First-principles data

[r²SCAN+rVV10] HgBeTe2 [I-42d], at 300 K: frequency below which heat is carried (50%) = 19 cm-1, frequency below which heat is carried (90%) = 88 cm-1
[r²SCAN+rVV10] bulk Janus 3R-MoSeS, at a temperature of 600 K: frequency below which heat is carried (50%) = 84 cm-1, frequency below which heat is carried (90%) = 146 cm-1
[DFT-r2SCAN] GaMnCe₃S₇ [P6₃], at a temperature of 300 K: frequency below which heat is carried (50%) = 34 cm-1, frequency below which heat is carried (90%) = 78 cm-1
[DFT-r2SCAN] TiMnLa₂S₆ [P2₁/c], at a temperature of 300 K: frequency below which heat is carried (50%) = 41 cm-1, frequency below which heat is carried (90%) = 148 cm-1
[DFT-r2SCAN] Na3BN2 [P21/c], at 300 K: frequency below which heat is carried (50%) = 66 cm-1, frequency below which heat is carried (90%) = 191 cm-1
[DFT-r2SCAN] Mo₂MnMgN₄ [P2/c], at a temperature of 600 K: frequency below which heat is carried (50%) = 193 cm-1, frequency below which heat is carried (90%) = 317 cm-1
[r²SCAN+U] Zn2V3O8 [P1], at 600 K: frequency below which heat is carried (50%) = 54 cm-1, frequency below which heat is carried (90%) = 126 cm-1
[DFT-r2SCAN] CeHf3O8 [P1], at 600 K: frequency below which heat is carried (50%) = 63 cm-1, frequency below which heat is carried (90%) = 329 cm-1
[DFT-r2SCAN] WY₆O₁₂ [R3̄], at a temperature of 300 K: frequency below which heat is carried (50%) = 62 cm-1, frequency below which heat is carried (90%) = 162 cm-1
[DFT-r2SCAN] pre-perovskite TiPbO₃, at a temperature of 300 K: frequency below which heat is carried (50%) = 49 cm-1, frequency below which heat is carried (90%) = 417 cm-1
[DFT-r2SCAN] phenakite (Be₂SiO₄), at a temperature of 300 K: frequency below which heat is carried (50%) = 123 cm-1, frequency below which heat is carried (90%) = 258 cm-1
[DFT-r2SCAN] Mo₂Hg₂O₇ [P1̄], at a temperature of 300 K: frequency below which heat is carried (50%) = 41 cm-1, frequency below which heat is carried (90%) = 589 cm-1
[DFT-r2SCAN] double perovskite ScCa₂SbO₆, at a temperature of 600 K: frequency below which heat is carried (50%) = 82 cm-1, frequency below which heat is carried (90%) = 231 cm-1
[DFT-r2SCAN] FeTh2Se5 [C2/c], at 600 K: frequency below which heat is carried (50%) = 34 cm-1, frequency below which heat is carried (90%) = 88 cm-1
[r²SCAN+rVV10] WSeS [P3̄m1], at a temperature of 300 K: frequency below which heat is carried (50%) = 93 cm-1, frequency below which heat is carried (90%) = 133 cm-1
[DFT-r2SCAN] K2Ti(IO3)6 [R-3], at 600 K: frequency below which heat is carried (50%) = 39 cm-1, frequency below which heat is carried (90%) = 298 cm-1
[r²SCAN+U] Fe₃B₇O₁₃Cl [R3c], at a temperature of 600 K: frequency below which heat is carried (50%) = 74 cm-1, frequency below which heat is carried (90%) = 304 cm-1
[DFT-r2SCAN] Eu₂RbF₈ [C2/m], at a temperature of 300 K: frequency below which heat is carried (50%) = 52 cm-1, frequency below which heat is carried (90%) = 175 cm-1
[DFT-r2SCAN] Mo₃Lu₂O₁₂ [C2/c], at a temperature of 300 K: frequency below which heat is carried (50%) = 50 cm-1, frequency below which heat is carried (90%) = 293 cm-1
[DFT-r2SCAN] Y2ScInS6 [R3], at 600 K: frequency below which heat is carried (50%) = 42 cm-1, frequency below which heat is carried (90%) = 115 cm-1
[r²SCAN+U] BaCr2O4 [Pmmn], at 300 K: frequency below which heat is carried (50%) = 145 cm-1, frequency below which heat is carried (90%) = 287 cm-1
[DFT-r2SCAN] PdGd₂BaO₅ [P4/mbm], at a temperature of 600 K: frequency below which heat is carried (50%) = 63 cm-1, frequency below which heat is carried (90%) = 360 cm-1
[DFT-r2SCAN] FePS [Pmn2₁], at a temperature of 300 K: frequency below which heat is carried (50%) = 163 cm-1, frequency below which heat is carried (90%) = 280 cm-1
[DFT-r2SCAN] MnAlGe [Pnma], at 600 K: frequency below which heat is carried (50%) = 74 cm-1, frequency below which heat is carried (90%) = 158 cm-1